At the DD-RSH-CAM level, Cu at an interstitial site in alpha-Al2O3 (R-3c, no. 167) (remark: a lower state may be missing; the carriers may be the host's own; this method missed its lab check on levels) shows a zero phonon line (electron capture at charge +2) of 5.11 eV, a relaxation energy (electron capture at charge +2) of 1.58 eV, a mean phonon energy (electron capture at charge +2) of 90 meV, a lower bound on the Huang Rhys factor (electron capture at charge +2) of 17.5, a classical barrier to nonradiative capture (electron capture at charge +2) of 1.99 eV and an emission peak if radiative (electron capture at charge +2) of 3.54 eV.
According to DD-RSH-CAM, B on P's site in In4AsP3 (P-43m) (an ordered alloy) has a zero phonon line (hole capture at charge -2) of 0.60 eV, a relaxation energy (hole capture at charge -2) of 0.23 eV, a mean phonon energy (hole capture at charge -2) of 21 meV, a lower bound on the Huang Rhys factor (hole capture at charge -2) of 11.1, a classical barrier to nonradiative capture (hole capture at charge -2) of 0.14 eV and an emission peak if radiative (hole capture at charge -2) of 0.36 eV.
At the HSE level, Si-site Ce in beta-Si3N4 (P63/m, no. 176) (remark: not checked against measurements) shows a zero phonon line (hole capture at charge -1) of 3.05 eV, a relaxation energy (hole capture at charge -1) of 0.73 eV, a mean phonon energy (hole capture at charge -1) of 101 meV, a lower bound on the Huang Rhys factor (hole capture at charge -1) of 7.2, a classical barrier to nonradiative capture (hole capture at charge -1) of 1.84 eV and an emission peak if radiative (hole capture at charge -1) of 2.32 eV.
At the HSE level, N-site Se in hexagonal BN (remark: this method missed its lab check on levels) shows a zero phonon line (hole capture at charge 0) of 3.89 eV, a relaxation energy (hole capture at charge 0) of 0.61 eV, a mean phonon energy (hole capture at charge 0) of 95 meV, a lower bound on the Huang Rhys factor (hole capture at charge 0) of 6.4, a classical barrier to nonradiative capture (hole capture at charge 0) of 4.45 eV and an emission peak if radiative (hole capture at charge 0) of 3.28 eV.
At the HSE level, Zr-site Ti in ordered Hf0.5Zr0.5O2 (P21, no. 4) (an ordered alloy) (remark: this method missed its lab check on levels) shows a zero phonon line (hole capture at charge -1) of 3.67 eV, a relaxation energy (hole capture at charge -1) of 1.10 eV, a mean phonon energy (hole capture at charge -1) of 70 meV, a lower bound on the Huang Rhys factor (hole capture at charge -1) of 15.7, a classical barrier to nonradiative capture (hole capture at charge -1) of 1.49 eV and an emission peak if radiative (hole capture at charge -1) of 2.57 eV.
At the r²SCAN with HSE06 band edges level, Ti at an interstitial site in cubic BAs (remark: a lower state may be missing; a charge may not be stable) shows a zero phonon line (electron capture at charge +2) of 1.54 eV, a relaxation energy (electron capture at charge +2) of 0.08 eV, a mean phonon energy (electron capture at charge +2) of 57 meV, a lower bound on the Huang Rhys factor (electron capture at charge +2) of 1.3, a classical barrier to nonradiative capture (electron capture at charge +2) of 7.10 eV and an emission width at 300 K (electron capture at charge +2) of 0.17 eV.
According to r²SCAN+rVV10 with HSE06 band edges, Co at an interstitial site in wurtzite CdS (remark: a lower state may be missing) has a zero phonon line (electron capture at charge +2) of 1.39 eV, a relaxation energy (electron capture at charge +2) of 0.44 eV and an emission width at 300 K (electron capture at charge +2) of 0.37 eV.
According to r²SCAN with HSE06 band edges + a polaron self-interaction correction, Nb on Si's site in 3C-SiC (F-43m) has a zero phonon line (hole capture at charge 0) of 2.05 eV, a relaxation energy (hole capture at charge 0) of 0.29 eV, a mean phonon energy (hole capture at charge 0) of 84 meV, a lower bound on the Huang Rhys factor (hole capture at charge 0) of 3.5, a classical barrier to nonradiative capture (hole capture at charge 0) of 2.63 eV and an emission width at 300 K (hole capture at charge 0) of 0.38 eV.
According to r²SCAN+rVV10 with HSE06 band edges, interstitial Zn in 2H-MoS2 (P63/mmc) (remark: a lower state may be missing) has a zero phonon line (hole capture at charge 0) of 0.86 eV, a relaxation energy (hole capture at charge 0) of 0.03 eV and an emission width at 300 K (hole capture at charge 0) of 0.09 eV.
At the HSE level, F at an interstitial site in GaInZnO4 (R3m, no. 160) (remark: a lower state may be missing; this method missed its lab check on levels) shows a zero phonon line (electron capture at charge 0) of 1.97 eV and a relaxation energy (electron capture at charge 0) of 2.31 eV.
According to r²SCAN with HSE06 band edges, O-site Se in low quartz (SiO2) has a zero phonon line (electron capture at charge +1) of 5.61 eV, a relaxation energy (electron capture at charge +1) of 0.99 eV, a mean phonon energy (electron capture at charge +1) of 85 meV, a lower bound on the Huang Rhys factor (electron capture at charge +1) of 11.7, a classical barrier to nonradiative capture (electron capture at charge +1) of 5.40 eV and an emission width at 300 K (electron capture at charge +1) of 0.71 eV.
At the HSE level, As on Se's site in zinc-blende ZnSe (F-43m) (remark: not checked against measurements) shows a zero phonon line (electron capture at charge 0) of 1.82 eV, a relaxation energy (electron capture at charge 0) of 0.38 eV, a mean phonon energy (electron capture at charge 0) of 25 meV, a lower bound on the Huang Rhys factor (electron capture at charge 0) of 15.3, a classical barrier to nonradiative capture (electron capture at charge 0) of 1.36 eV and an emission peak if radiative (electron capture at charge 0) of 1.44 eV.
At the DD-RSH-CAM level, Li-site Zn in ferroelectric TaLiO3 (R3c, no. 161) (remark: this method missed its lab check on levels) shows a zero phonon line (hole capture at charge 0) of 6.17 eV, a relaxation energy (hole capture at charge 0) of 0.77 eV, a mean phonon energy (hole capture at charge 0) of 96 meV, a lower bound on the Huang Rhys factor (hole capture at charge 0) of 8.0, a classical barrier to nonradiative capture (hole capture at charge 0) of 9.42 eV and an emission peak if radiative (hole capture at charge 0) of 5.39 eV.
According to HSE, Ba-site Co in tetragonal perovskite TiBaO3 (remark: the perfect host is probably unstable at 0 K; this method missed its lab check on levels) has a zero phonon line (electron capture at charge +1) of 1.79 eV, a relaxation energy (electron capture at charge +1) of 1.73 eV, a mean phonon energy (electron capture at charge +1) of 71 meV, a lower bound on the Huang Rhys factor (electron capture at charge +1) of 24.3 and a classical barrier to nonradiative capture (electron capture at charge +1) of 0.00 eV.
According to r²SCAN+rVV10 with HSE06 band edges, interstitial B in 2H-WS2 (P63/mmc) (remark: a lower state may be missing; a charge may not be stable) has a zero phonon line (electron capture at charge 0) of 1.00 eV, a relaxation energy (electron capture at charge 0) of 0.05 eV and an emission width at 300 K (electron capture at charge 0) of 0.12 eV.
According to DD-RSH-CAM, Na on Zn's site in wurtzite ZnO (P63mc) (remark: not converged with the cell's size; a lower state may be missing; this method missed its lab check on levels) has a zero phonon line (electron capture at charge 0) of 2.47 eV, a relaxation energy (electron capture at charge 0) of 1.10 eV, a mean phonon energy (electron capture at charge 0) of 44 meV, a lower bound on the Huang Rhys factor (electron capture at charge 0) of 25.2, a classical barrier to nonradiative capture (electron capture at charge 0) of 0.43 eV and an emission peak if radiative (electron capture at charge 0) of 1.37 eV.